DFT results

Mo(110), with half a layer of O in threefold hollows (2×1), surface Mo atom (bonded to 2 O and 10 Mo, and to O of the adsorbate; 1.1 Å below the adsorbate-free surface's top heavy atom) beside the adsorbed product of the step MoO2Cl2 → MoO2Cl* + Cl*, coverage 0.89 per nm²; RPBE ΔSCF on r2SCAN+rVV10 geometries (remark: its lab check passed, but had no case like this; the product may have lower forms); Mo 3d5/2 binding energy (referenced to the Fermi level, calibrated to one measured line): 228.38 eV; Mo 3d5/2 core-level shift with respect to the substrate line: 0.49 eV